crystal  space group  system  theory  remark  result
inward diffusion of F at the Al-terminated NiAl(100) surface  -  1.5 F atoms/nm², from its most stable site on the surface to that up to 2.15 Å deep  rev-vdW-DF2  not checked against measurements  overall activation energy (no ZPE) 4.44 eV; change in the energy barrier on including zero-point energy -0.01 eV; preexponential factor A at 300 °C 6.1e+11 s⁻¹
bixbyite In<sub>2</sub>O<sub>3</sub>  -  zinc replacing indium adjacent to zirconium replacing indium, 0 charge state, at the In site coordinated by 6 O (2.18 Å) and the one coordinated by 6 O (2.13–2.23 Å)  r²SCAN  such values missed their lab check  O 1s E<sub>B</sub>(defective) − E<sub>B</sub>(pristine) in the initial-state picture for an atom 3.1 Å from the defect centre 0.11 eV; O 1s E<sub>B</sub>(defective) − E<sub>B</sub>(pristine) in the initial-state picture for an atom 3.5 Å from the defect centre -0.33 eV; O 1s E<sub>B</sub>(defective) − E<sub>B</sub>(pristine) in the initial-state picture for an atom 3.6 Å from the defect centre -0.33 eV; O 1s E<sub>B</sub>(defective) − E<sub>B</sub>(pristine) in the initial-state picture for an atom 3.7 Å from the defect centre 0.06 eV
the aqueous equilibrium [Cu(H2O)6]²⁺ + C6H18N4 ⇌ [Cu(C6H18N4)(H2O)]²⁺ + 5 H2O  -  ligand, in any protonation state: triethylenetetramine  r²SCAN-D4/SMD//B3LYP-D4 with 12 explicit outer waters  the same calculation in ωB97M-V/SMD missed its lab check; the method's mean absolute error on like measurements is 2.9 log units  base-10 logarithm of the binding constant K at 25 °C 27.3
reaction Rh(CH2CHCHCH2)(Cp)* → Rh(CH2CHCHCH)(Cp)* + H* on Rh(111) precovered with 12.7 H per nm²  -  1.57 nm² surface supercell  optB88-vdW//rev-vdW-DF2  the same calculation in rev-vdW-DF2 missed its lab check on clean surfaces' barriers; it binds differently on the clean surface  ΔΔE_TS (covered − clean, each vs. gas phase) 1.33 eV
gaseous FeO  -  name: iron monoxide  binary-encounter-Bethe (BEB) theory on Hartree-Fock orbitals with an ωB97M-V threshold  not checked against measurements; its ionization threshold is unsure  Maxwellian electron-impact ionization rate coefficient at T<sub>e</sub> = 2 eV 2.7e-16 m³/s
antipolar orthorhombic (Pbca) ZrO<sub>2</sub> doped with 12.5 cat.% Sc, charge-compensated by oxygen vacancies on 3.12% of the O sites  -  polar-phase (111) in-plane lattice, ε<sub>∥</sub> = +2%, this phase in its lowest-energy epitaxial orientation, single quasirandom Zr<sub>28</sub>Sc<sub>4</sub>O<sub>62</sub> supercell  HSE06 on r²SCAN+rVV10 geometries  not checked against measurements  energy difference ΔE w.r.t. the monoclinic (m) film -4.1 meV per formula unit
a-Ga-Zn-O (cation ratio Ga:Zn = 1:1)  -  Zn atom (bonded to 4 O; 3.04 Å from the defect) at an O vacancy holding one H (charge -1; as H on metal; the missing O was bonded to 2 Ga and 1 Zn; nearest metals Ga at 1.7 Å, Ga at 2.0 Å, Zn at 2.2 Å, Ga at 3.6 Å and Ga at 3.6 Å)  r²SCAN  not checked against measurements; a learned potential made the glass; metals trap two of the electrons; without the cell's charged background, about 0.2 eV higher per unit of positive charge; with the core hole its sign may differ  initial-state chemical shift of the Zn 1s binding energy from its mean in the defect-free film -0.35 eV; ΔE<sub>B</sub>(Zn 1s, initial state) with respect to the same site in the defect-free cell -0.09 eV
HCOOH* → COOH* + H* on Ir(211) at a MeCp precoverage of 1.6 nm⁻²  -  1.82 nm² surface supercell  rev-vdW-DF2  not checked against measurements  ΔE<sub>rxn</sub> (species adsorbed separately) -1.04 eV
the reaction Al(CH3)F* → AlF* + CH3* on Pt(111)  -  -  harmonic transition-state theory on r²SCAN+rVV10//rev-vdW-DF2  the same calculation in rev-vdW-DF2 missed its lab check on barriers; a bond is so stretched that an adsorbate may be little more than its pieces  log10 k<sub>fwd</sub> (s⁻¹) at 200 °C 12.3; log10 k<sub>fwd</sub> (s⁻¹) at 300 °C 12.3; log10 k<sub>fwd</sub> (s⁻¹) at 400 °C 12.4
hydroxylated m-HfO<sub>2</sub>(-111) with 2.3 terminal OH, 2.3 bridging OH and 2.3 H<sub>2</sub>O per nm²  -  reaction O-H* + Hf(NMe2)4 → O-Hf(NMe2)3* + HNMe2 (first ligand exchange), 1.31 nm² surface cell  HSE06-D3(BJ)//r²SCAN+rVV10  r2SCAN+rVV10 missed its lab check on barriers; a barrierless path may exist  E<sub>act</sub> (adsorbed reactants → TS) 0.00 eV; relative energy of the TS (separated reactants = 0) -1.88 eV; ΔE‡_rev (adsorbed products → TS) 1.14 eV
Ti(CH<sub>3</sub>)Cl<sub>2</sub>* → TiCl<sub>2</sub>* + CH<sub>3</sub>* on Si/Ti-terminated Ti<sub>5</sub>Si<sub>3</sub>(0001)  -  -  r²SCAN+rVV10//rev-vdW-DF2  this method puts whole depositions too far uphill; run without spin, with rev-vdW-DF2's change with spin added; the program warned about an electronic state  ΔE<sub>rxn</sub> (species adsorbed separately) -0.61 eV
W  Im-3m  free-standing 1.12 nm thick (110) film, thickness: 5 atomic layers, adsorbate: H (ordered, top side only), coverage: 7 atoms/nm²  r²SCAN  not checked against measurements  hydrogen adsorption energy ΔE<sub>ads</sub> per adatom (referenced to ½ H<sub>2</sub>, negative if favorable, without zero-point correction) -0.82 eV
a-In-Ga-O (cation ratio In:Ga = 1:2)  -  Ga atom (neighbours O at 1.85, 1.86, 1.87 and 2.06 Å; H at 1.89 Å; nearest metal Ga at 2.81 Å; 1.45 Å from the defect) at an O vacancy holding one H (charge 0; as H on metal; the missing O was bonded to 1 In and 3 Ga; nearest metals Ga at 1.4 Å, Ga at 2.2 Å, In at 2.3 Å, Ga at 2.7 Å and Ga at 3.3 Å)  HSE06 on r²SCAN geometries  not checked against measurements; a learned potential made the glass; it may ionize in a larger cell; this method's Ga and In couplings were 30 to 70% too small in two measured radicals; the isotropic part lacks core polarization; this form is never the stable one in HSE06  a<sub>iso</sub> for ⁶⁹Ga 225 MHz; ⁶⁹Ga hyperfine tensor eigenvalue closest to zero 208 MHz; principal ⁶⁹Ga hyperfine coupling constant of intermediate magnitude 209 MHz; principal value of A(⁶⁹Ga) with the largest magnitude 258 MHz
amorphous ZrSiO4  -  reaction Zr-O + NH3 → Zr-NH2 + H-O of one molecule with one Zr-O bond, at one 1.98 Å bond picked for a low transition state, with the attacked Zr bonded to 6 O, and the leaving O to 2 Zr at an angle of 103° to the bond  r²SCAN on r²SCAN+rVV10 geometries  barely checked against measurements; a learned potential made the glass; other bonds change too; probably about 0.2 eV too low, to judge by coupled cluster on molecules; the search is unsure in glasses with a metal; the attacked bond doesn't fully break  E(TS) − E(free molecule) − E(empty glass) 0.34 eV; E<sub>a</sub> (from the molecule's lowest state next to the bond) 1.29 eV
rhombohedral LaAlO<sub>3</sub>  -  magnesium replacing aluminum adjacent to nitrogen replacing oxygen, in the q = +2 charge state  r²SCAN  -  Q_La (Bader, single atom at r = 2.6 Å from the defect centre) 2.15 e; Q_La (Bader, single atom at r = 2.7 Å from the defect centre) 2.12 e; Q_O (Bader, single atom at r = 2.8 Å from the defect centre) -1.00 e; Q_O (Bader, single atom at r = 3.1 Å from the defect centre) -1.58 e; Q_La (Bader, single atom at r = 3.1 Å from the defect centre) 2.14 e; Q_O (Bader, single atom at r = 3.2 Å from the defect centre) -1.58 e
interstitial hydrogen near the SiO<sub>2</sub>/Si(110) heterointerface  -  depth of 4.4 Å in amorphous SiO<sub>2</sub> from interface 1, 1 O neighbor(s) in charge state +1, 1 Si neighbor(s) in charge state -1  HSE06  one site in one model; its rebonding leaves an atom further out short of a bond; its depth differs with its charge; this method missed its lab check; includes rebonding  mass-weighted distortion ΔQ (+1/-1) 8.8 amu^½ Å
fluorinated Y<sub>2</sub>O<sub>3</sub>(111) surface of the bixbyite phase at a F coverage of 3.1 nm⁻²  -  ligand transfer F* + SiHCl(CH3)2 → Cl* + SiHF(CH3)2, which hands Cl to a top Y atom (originally bonded to 3 O and 3 F), surface unit cell of 1.94 nm²  transition-state theory on rev-vdW-DF2//r²SCAN+rVV10  r2SCAN+rVV10 missed its lab check on barriers; the reagent may bind far more strongly at the surface's O  log10 of the kinetic constant in s⁻¹ for the adsorbed molecule passing over the barrier at 150 °C 0.0; log10 of the kinetic constant in s⁻¹ for the adsorbed molecule passing over the barrier at 250 °C 2.3; log10 of the kinetic constant in s⁻¹ for the adsorbed molecule passing over the barrier at 350 °C 3.9
gas-phase dissociation La(OEt)3 → La(OEt)2 + OEt  -  -  B2GP-PLYP-D3(BJ)//ωB97X-D3(BJ)  not checked against measurements; a structure keeps a stray imaginary mode  D_0 4.60 eV
4-atom Pt cluster on θ-TaN(0001) with a full layer of NH in the sites of the next N  -  lowest-energy structure found, unreacted with the surface  PBEsol  the same calculation in r2SCAN+rVV10 missed its lab check; a larger cell may hold a lower, longer shape; rests on an intact structure that is metastable against reacting with the surface; the program warned about an electronic state; an idealized termination  E<sub>b</sub>/n relative to isolated gas-phase atoms (positive = bound) 3.87 eV
β-PbF2(111)  -  reaction Pb(acac)* + F* + Hacac(g) → Pb(acac)2* + HF(g) at a top Pb atom (originally bonded to 7 F), 1.35 nm² cell  r²SCAN+rVV10  not checked against measurements; a state may be metastable; may include a rearrangement of the surface  ΔE<sub>uptake</sub> of the ligand 0.29 eV
dimerized Si(100)-(2×1) with one terminal Si-F bond per dimer atom  -  etch step (*Ge)(*Si)(*SiF)SiF + F2(g) → (*Si)(*SiF)SiF2 + *GeF (F2 breaking the Si-Ge back bond; Ge in place of one of the site's Si neighbours), 1.18 nm² supercell  RPBE//r²SCAN+rVV10  not checked against measurements  energy of reaction (infinitely separated reactants to product) -5.47 eV
Al2 O3  R-3c  cleavage through a sheet of interstitial H in the (01-12) plane, corundum-type structure, 2.05 H per nm² or 1 per 2 primitive cells of the plane, neutral cell, cut between atomic planes 1.35 Å apart, with O outermost on both sides  r²SCAN  -  maximum local magnetic moment at a rigid opening of 2.2 Å 0.28 μB; maximum local magnetic moment at large rigid separation 0.28 μB
a-InGaZnO (In:Ga:Zn = 3:2:1)  -  O atom (of a hydroxyl; neighbours Ga at 1.93 Å (which has 4 O), In at 2.33 Å (6 O), In at 2.60 Å (6 O); H at 0.973 Å; 0.97 Å from the defect) at interstitial H (charge +1; as a hydroxyl; nearest metals Ga at 2.4 Å, Zn at 2.7 Å, In at 2.7 Å, Ga at 2.8 Å and In at 3.2 Å), spectral broadening 1 eV, measured ZnO peak used as the energy calibration standard  LAK with a full core hole on r²SCAN geometries  such values missed their lab check; a learned potential made the glass  O K-edge absorption threshold (taken at a cross-section of 0.25 Mb) 533.82 eV; absorption-weighted mean photon energy ⟨E⟩ at the O K edge from 528 to 548 eV 538.96 eV; E<sub>peak</sub> (O K-edge XAS, peak 1 of 4) 535.6 eV; hν at the 2nd of 4 O K-edge absorption maxima 537.9 eV; O K-edge absorption peak energy (3rd of 4 peaks) 544.1 eV; location of the 4th of 4 maxima in the O K-edge absorption cross-section 546.3 eV
wurtzite ZnO  P6<sub>3</sub>mc  copper replacing zinc adjacent to tin replacing zinc, charge +2, spin 1/2, about C1 symmetry, nucleus: O with 1 Cu at 1.91 Å and 3 Zn at 1.97 to 2.00 Å, 1.91 Å from the atom with the most spin  HSE06  -  smallest-magnitude principal value of the ¹⁷O hyperfine tensor -21.6 MHz; oxygen-17 hyperfine interaction tensor eigenvalue with the middle absolute value -21.6 MHz; largest-magnitude principal value of the ¹⁷O hyperfine tensor -68.9 MHz; core-polarisation term of the isotropic ¹⁷O HFCC 12.5 MHz
GaN(10-10) with NH<sub>2</sub> singly capping each uppermost Ga and H singly capping each uppermost N, at an adsorbed HCl loading of 2.0 per nm²  -  surface unit cell of 0.99 nm²  HSE06//r²SCAN+rVV10  -  vacuum potential energy step change from the unmodified surface, relative to the deep-slab potential 1.02 eV
alpha-quartz SiO<sub>2</sub>  -  arsenic replacing silicon adjacent to tin replacing silicon, charge 0, spin 1/2, about C1 symmetry, nucleus: Sn with 4 O at 1.90 to 1.93 Å, part of the defect, 3.25 Å from the atom with the most spin  r²SCAN on HSE06 geometries  this charge is never the stable one; the isotropic part lacks core polarization  isotropic ¹¹⁹Sn hyperfine coupling constant A<sub>iso</sub> -52.0 MHz; anisotropic ¹¹⁹Sn hyperfine coupling constant b (A∥ = a + 2b) -1.27 MHz
SiF<sub>4</sub> + SiH<sub>2</sub>Cl<sub>2</sub> → SiHCl<sub>2</sub>SiF<sub>3</sub> + HF (silylation, gas phase)  -  -  CCSD(T)//ωB97X-D3(BJ)  not checked against measurements  ΔH‡(298 K) relative to separated reactants on the singlet surface 323.8 kJ mol⁻¹
a-InGaZnO (In:Ga:Zn = 2:1:2)  -  In atom (bonded to 5 O; 3.85 Å from the defect) (the lower in coupling of 2 such) at an O vacancy holding one H (charge +1; as H on metal; the missing O was bonded to 2 In and 1 Ga; nearest metals In at 2.0 Å, Ga at 2.0 Å, In at 2.1 Å, Ga at 3.2 Å and Zn at 3.6 Å)  LAK on r²SCAN geometries  such values missed their lab check, which had only other elements; a learned potential made the glass; includes a lasting rearrangement of the glass  ¹¹⁵In NMR quadrupolar coupling parameter C_Q -300 MHz
polar orthorhombic (Pca21) HfO<sub>2</sub> with Mg on 3.12% of the cation sites and Mo on 3.12% of the cation sites  -  zero external stress, random alloy modelled by one Hf<sub>30</sub>MgMoO<sub>64</sub> SQS  PBEsol  not checked against measurements  Hill bulk modulus, B<sub>H</sub> 205 GPa; Hill shear modulus, G<sub>H</sub> 107 GPa
one additional S atom incorporated in an amorphous Ta<sub>2</sub>N matrix  -  in one cell, at the highest saddle of the easiest endless path, with nearby atoms Ta 2.35, Ta 2.40, Ta 2.41, Ta 2.44, Ta 2.60, N 2.68, Ta 2.68 Å away  r²SCAN  a learned potential made the glass  S net atomic charge (Bader partitioning) -1.35 e; approximate partial volume of S 21.8 Å^3; maximum host-atom displacement (N atom) 1.74 Å
diffusion of the Si vacancy along the (112)[1-10] symmetric tilt grain boundary in C11b WSi2  -  -  RPBE  not checked against measurements  migration energy along [1-10] 1.23 eV; migration energy along [11-1] 1.83 eV; lowest-direction migration energy relative to bulk 0.61 eV; migration barrier in the easiest direction minus the bulk's, plus the segregation energy -0.55 eV
ZrB2  P6/mmm  Bi on Zr's site, rich limits set by the pure elements or spontaneous vacancies, ignoring other compounds  optB86b-vdW on r²SCAN geometries  not checked against measurements; may not be converged with the cell's size  defect formation energy of dissolved Bi, Zr-rich chemical potentials, bulk Bi reference 8.08 eV; defect formation energy of dissolved Bi, B-rich chemical potentials, bulk Bi reference 4.92 eV